First-principles data

Within r2SCAN+rVV10, a surface O atom (bonded to 3 Zn, and to In of the adsorbate; level with the adsorbate-free surface's top heavy atom) beside the adsorbed product of the step O-H* + InMe2(dmp) → O-InMe(dmp)* + CH4 (dmp = 3-dimethylaminopropyl) on ZnO(0001) (wurtzite, hydroxylated, 5.6 bridging OH/nm²) (surface coverage 0.92 nm⁻²) (remark: the slab has an unscreened polarization field; the product may have lower forms) is found to have a length of the shortest oxygen–zinc bond of 2.03 angstrom, a longest O-Zn bond distance of 2.20 angstrom and an O–In bond length to the adsorbate of 2.11 angstrom.